Computed values

Formula	Symmetry	Case	Theory	Theoretical band-gap energy [eV]
Ca₂P	I4₁/amd, No. 141	-	DFT-r2SCAN	0.00
Ag₃Cu	I4/mmm, No. 139	-	DFT-HSE06	0.00
ScSb	P6₃/mmc, No. 194	under 0.5 GPa	DFT-r2SCAN	0.00
Sc₃In₂Al	P4/mmm, No. 123	-	HSEsol	0.00
TiAg₄Al	Cmmm, No. 65	-	DFT-HSE06	0.00
NiO2F2	P-1	-1.2% uniaxial strain along [010]	DFT-HSE06	2.18
HfNbGe₂	R3̄m, No. 166	-	DFT-HSE06	0.00
YAlSe₃	R3m, No. 160	in the unit cell of BiAlSe₃	HSE06+D3	2.12
Lu2Al2GaN5	R-3m	-3.6% uniaxial strain along [1-100]	DFT-HSE06	2.04
NaHgSbO₄	I4̄, No. 82	-	evGW0@r2SCAN	3.07
Au₂In₃Sn	R3m, No. 160	-	DFT-r2SCAN	0.00
MnNi₅P	P4/mmm, No. 123	-	HSE12	0.00